formula, symmetry, system, theory, remark, result
SrPd2(111) (Fd-3m) deposited on LaRh2(111) (Fd-3m), -, -, r2SCAN+rVV10, -, W_sep 2.95 J/m^2; closest atomic contact across the interface 2.74 Å; Φ(film) − Φ(substrate) -0.766 eV
ruthenium monosilicide (100) (P2_13) deposited on zinc tungstate (010) (P2/c), -, -, r2SCAN+rVV10, -, W_sep 1.13 J/m^2; closest atomic contact across the interface 1.81 Å; interface dipole 0.401 eV
silver(111) (Fm-3m)/sodium sulfide (111) (Fm-3m) interface, -, -, r2SCAN+rVV10 with HSE06 band edges, this method failed a lab check: a barrier's change between two metals on one substrate, Schottky barrier height for electrons 1.51 eV; Schottky barrier height for holes 2.08 eV
Pm-3n Nb3Ge(110) on I-43m Pd16S7(110), -, -, r2SCAN+rVV10, -, W_sep 4.79 J/m^2; closest atomic contact across the interface 2.40 Å; Φ(film) − Φ(substrate) -1.18 eV
indium monotelluride (100) (Fm-3m)/alumina(100) (C2/m) interface, -, -, r2SCAN+rVV10 with HSE06 band edges, this method failed a lab check: a barrier's change between two metals on one substrate, Schottky barrier height for electrons 3.21 eV; Schottky barrier height for holes 3.43 eV
1L-bismuth oxychloride/1L-phosphorene, -, -, HSE06 with r2SCAN's spin-orbit shift, -, theoretical bandgap of the bottom layer 1.55 eV; theoretical bandgap of the top layer 3.51 eV
"thorium disulfide (011) (Pnma) deposited on barium stannate (110) (Pm-3m), lattice match 2", -, -, r2SCAN+rVV10, -, W_sep 1.94 J/m^2; closest atomic contact across the interface 2.13 Å; interface dipole 0.565 eV
La8Pb5Ge, No. 82, -, DFT-r2SCAN, -, shear modulus G 27 GPa; Young's modulus (Y) 67 GPa
Fm-3m Ca(110) on Pbcn AlTaO4(010), -, -, r2SCAN+rVV10 with HSE06 band edges, this method failed a lab check: a barrier's change between two metals on one substrate, Schottky barrier height for electrons 0.599 eV; Schottky barrier height for holes 4.38 eV
Ti2GaC MAX phase, P63/mmc, partner: Zn(0001), DFT-PBEsol, -, work of adhesion to Zn(0001) (PBEsol) 2.92 J/m^2; Wad/W_coh with Zn(0001) (PBEsol) 3.016
nickel titanate (0001) (R-3) on top of RbNdSe2(0001) (R-3m), -, -, r2SCAN+rVV10 with HSE06 band edges, 4f levels left out, valence-band offset (film minus the substrate) -2.47 eV; conduction-band offset (film minus the substrate) -0.810 eV
Fm-3m Cu(111) on Pmmm KAuO2(011), -, -, r2SCAN+rVV10, this method failed a lab check: work of separation, W_sep 1.03 J/m^2
Im-3m Ta(110) on R-3 CaSnO3(10-14), -, -, r2SCAN+rVV10, -, closest atomic contact across the interface 1.99 Å; interface dipole 1.08 eV
"Al0.8125In0.1875Sb/GaSb0.9375As0.0625 heterojunction, pseudomorphic on GaSb0.9375As0.0625(001)", -, -, HSE06 with spin–orbit coupling, -, conduction-band offset (second layer minus the first layer) -0.442 eV; valence-band offset (first layer minus the second layer) -0.258 eV; theoretical bandgap of the first layer 1.26 eV; theoretical bandgap of the second layer 0.561 eV
1L-yttrium oxyiodide/1L-platinum ditelluride, -, -, HSE06 with r2SCAN's spin-orbit shift, -, theoretical bandgap of the bottom layer 0.646 eV; theoretical bandgap of the top layer 4.44 eV
"P4/nmm ZrS(001) on Fm-3m SrO(100), fit 2", -, -, r2SCAN+rVV10, -, closest atomic contact across the interface 3.13 Å; interface dipole 0.569 eV
Fm-3m TiN(100) on R-3m Al4C3(0001), -, -, r2SCAN+rVV10 with HSE06 band edges, this method failed a lab check: a barrier's change between two metals on one substrate, Schottky barrier height for electrons 0.516 eV; Schottky barrier height for holes 1.63 eV
Bi4Se3(0001) (R-3m)/cadmium tin arsenide (110) (I-42d) interface, -, -, r2SCAN+rVV10 with HSE06 band edges, this method failed a lab check: a barrier's change between two metals on one substrate, Schottky barrier height for electrons -0.203 eV; Schottky barrier height for holes 0.394 eV
"rubidium sulfide (111) (Fm-3m) on top of thallium chloride (110) (Pm-3m), lattice match 2", -, -, r2SCAN+rVV10 with HSE06 band edges, -, valence-band offset (film minus the substrate) 0.581 eV; conduction-band offset (film minus the substrate) 1.28 eV
indium/indium arsenide (110) contact, -, -, r2SCAN with HSE06 band edges, this method failed a lab check: a barrier's change between two contacts on one III–V crystal; this method failed a lab check: a barrier's change between two nitrides or other such compounds on Si or Ge, Schottky barrier height for electrons -0.298 eV; Schottky barrier height for holes 0.547 eV
Cu6Sn5(001) (C2/c) deposited on indium antimonide (110) (F-43m), -, -, r2SCAN+rVV10, -, closest atomic contact across the interface 2.53 Å; interface dipole 0.0400 eV
germanium telluride (100) (Fm-3m) deposited on molybdenum ditelluride (0001) (P6_3/mmc), -, -, r2SCAN+rVV10, -, W_sep 0.377 J/m^2; closest atomic contact across the interface 3.79 Å; interface dipole -0.0125 eV
Y3Ge4(001) (Cmcm) deposited on thallium indium diselenide (100) (I4/mcm), -, -, r2SCAN+rVV10, this method failed a lab check: work of separation, W_sep 0.926 J/m^2
Re on GaAs(001), -, -, DFT-r2SCAN, -, interfacial energy γ 1.68 J/m^2